Crystal	Case	Method	Remark	Result
Ru(EtCp)2 adsorbed on amorphous HfO2 with 6.7 F per nm²	coverage 0.84 per nm², intact	r2SCAN+rVV10	one small patch, and a learned potential made the glass; the surface is metastable, as it has a lower form	deformation energy of the surface 0.12 eV; deformation energy of the adsorbate 0.10 eV; interaction energy of the deformed adsorbate and surface -1.63 eV; nonlocal dispersion term of the adsorption energy -0.85 eV
SiH2Cl2 adsorbed on fluorinated anatase TiO2(001) with 4.7 terminal F per nm²	coverage 0.78 per nm², intact	r2SCAN+rVV10	partly dissociated, with a bond stretched by over 18%; the real surface's reconstruction is left out; at best metastable, as a reacted form is lower in r2SCAN+rVV10	deformation energy of the surface 1.54 eV; deformation energy of the adsorbate 2.69 eV; interaction energy of the deformed adsorbate and surface -5.11 eV; nonlocal dispersion term of the adsorption energy -0.40 eV; zero-point energy change on adsorption 0.05 eV; highest harmonic wavenumber of the adsorbate 2300 cm-1
W(CO)6 adsorbed on the hydroxylated bixbyite In2O3 (111) surface (3.4 bridging OH nm⁻²)	coverage 0.56 per nm², intact	r2SCAN+rVV10	a bond of the surface opens	deformation energy of the surface 4.01 eV; deformation energy of the adsorbate 3.12 eV; interaction energy of the deformed adsorbate and surface -8.10 eV; nonlocal dispersion term of the adsorption energy -0.58 eV
acetylacetone (enol) adsorbed on α-quartz SiO2(10-10) with 7.6 vicinal silanols per nm²	coverage 0.76 per nm², intact	r2SCAN+rVV10	-	deformation energy of the surface 0.20 eV; deformation energy of the adsorbate 0.04 eV; interaction energy of the deformed adsorbate and surface -1.06 eV; nonlocal dispersion term of the adsorption energy -0.32 eV